DFT results

| Compound | Space group | Method | net spin moment [Bohr magnetons per atom] | experiment |
|---|---|---|---|---|
| Ac2MnScS6 | P21/c | DFT (r2SCAN) | 0.00 | - |
| K₆MnSe₄ | P6₃mc, No. 186 | r²SCAN+rVV10 | 0.00 | - |
| Ti₃MnNi₂Al₃ | P6̄2m, No. 189 | DFT (r2SCAN) | 0.08 | - |
| NaCeP₂O₇ | Pnma, No. 62 | r²SCAN+U | 0.09 | - |
| La₂Co₂O₃Se₂ | I4/mmm, No. 139 | DFT (r2SCAN) | 0.00 | - |
| UPuN₂ | R3̄m, No. 166 | DFT (r2SCAN) | 0.91 | - |
| RbEuIrH₆ | F4̄3m, No. 216 | DFT (r2SCAN) | 0.78 | - |
| TlNp₂Cl₇ | C2/m, No. 12 | r²SCAN+U | 0.80 | - |
| RaOsO₃ | P6₃/mmc, No. 194 | DFT (r2SCAN) | 0.00 | - |
| Rb2MnFeBr6 | C2/m | r²SCAN+U+rVV10 | 0.10 | - |
| EuIr₂Ge₂ | I4/mmm, No. 139 | DFT (r2SCAN) | 1.39 | - |
| CoIr₃Si₂ | Pmc2₁, No. 26 | DFT (r2SCAN) | 0.00 | - |
| GdMgGa | P-62m | DFT (r2SCAN) | 0.00 | - |
| Na3Li2PuO6 | C2/m | DFT (r2SCAN) | 0.08 | - |
| Ba₆Ga₅O | R3̄c, No. 167 | DFT (r2SCAN) | 0.08 | - |
| Fe₄Rh | R3̄m, No. 166 | DFT (r2SCAN) | 2.45 | Fe0.8Rh0.2 (alloy): saturation moment per atom = 2.42 μB |
| Y2Co2Cu | C2/c | DFT (r2SCAN) | 0.00 | - |
| Ba2Sr6MnTi7O24 | Cmm2 | r²SCAN+U | 0.00 | - |
| RbPb₂NpCl₈ | P2/m, No. 10 | r²SCAN+U | 0.33 | - |
| K₃Mo(PO₄)₂ | P3̄m1, No. 164 | r²SCAN+U | 0.00 | - |
| Cs2Cu2NpSe4 | C2/m | r²SCAN+rVV10 | 0.00 | - |
| Na2LiTiF6 | P21/c | r²SCAN+U | 0.10 | - |
| NiFeGaO₄ | Imma, No. 74 | r²SCAN+U | 0.43 | - |
| FePdIrO₆ | P3̄1c, No. 163 | r²SCAN+U | 0.33 | - |
| Cs₄MnCl₆ | Cc, No. 9 | r²SCAN+U+rVV10 | 0.00 | - |
| RbCeIn₂I₆ | R3, No. 146 | r²SCAN+U | 0.10 | - |
| Cs₂UBr₂F₄ | Immm, No. 71 | r²SCAN+U | 0.22 | - |
| In₂CrF₈ | C2/m, No. 12 | r²SCAN+U | 0.36 | - |
| Mn₂PaO₆ | I4/mmm, No. 139 | r²SCAN+U | 0.00 | - |
| K2SrPaTe4 | P2/m | r²SCAN+rVV10 | 0.12 | - |
| CoMn2Br6 | C2/m | r²SCAN+U+rVV10 | 0.00 | - |
| Mn₂₂FeC₆ | Fm3̄m, No. 225 | DFT (r2SCAN) | 0.06 | - |